First-principles data

orthorhombic Mn₂Fe₄Al₃Sn₃ (space group No. 44)
functional: DFT (r2SCAN)
density of states N(E) averaged over approximately E_F ± 0.4 eV: 0.496 states/eV per atom
spin polarisation near the Fermi level: -35.66 %
highest Γ-point phonon frequency of the simulation cell: 357.6 cm-1
maximum local spin moment: 2.976 μ_B
E_mix (ref. MnFe₂Sn₃ and MnFe₂Al₃, both Cmmm): -2.955 meV/atom

rhombohedral Hg₅Sn₃Se₈ (space group No. 166)
functional: hybrid DFT (HSE06)
density of states N(E) averaged over approximately E_F ± 0.4 eV: 0.218 states/eV per atom

GaInAsBi (space group P3m1)
functional: PBEsol+D3(BJ)
density of states N(E) averaged over approximately E_F ± 0.4 eV: 0.117 states/eV per atom

monoclinic BaSrCa₂Au₄Ag₄ (space group No. 12)
functional: DFT (r2SCAN)
density of states N(E) averaged over approximately E_F ± 0.4 eV: 0.335 states/eV per atom
highest Γ-point phonon frequency of the simulation cell: 180.9 cm-1
E_mix (ref. BaCaAu₂Ag₂ and SrCaAu₂Ag₂, both P3̄m1): 2.860 meV/atom

tetragonal Sc₈In (space group No. 139)
functional: DFT (LDA)
density of states N(E) averaged over approximately E_F ± 0.4 eV: 1.736 states/eV per atom

orthorhombic TiTa₂Mo (space group No. 71)
functional: r2SCAN+SOC
density of states N(E) averaged over approximately E_F ± 0.4 eV: 1.101 states/eV per atom

Zr2PSeS (space group P2/m)
functional: DFT (LDA)
density of states N(E) averaged over approximately E_F ± 0.4 eV: 0.334 states/eV per atom

monoclinic Sc₄PAsSb₂ (space group No. 10)
functional: N12-SX
density of states N(E) averaged over approximately E_F ± 0.4 eV: 0.149 states/eV per atom